Computed values

| formula | symmetry | case | experimental value | theory | result |
|---|---|---|---|---|---|
| CuPt-ordered In$_{0.5}$Al$_{0.5}$P | - | uniaxial strain ε = -1% along [0001] | In0.5Al0.5P (alloy, F-43m): smallest direct gap = 2.61 eV (film, 6e+17 carriers per cm³, p-type cladding layer in laser structure, photoreflectance) | PBEsol0 | computed band gap 2.69 eV |
| Sr$_{2}$PtAgN | P4/mmm | - | - | PBEsol | density of states within about 0.2 eV of the Fermi level 0.372 states/eV per atom; shear modulus (Hill average) 36.31 GPa; Young's modulus (Hill average) 93.07 GPa; elastic constant C11 109.5 GPa; elastic constant C12 20.31 GPa; elastic constant C13 42.84 GPa |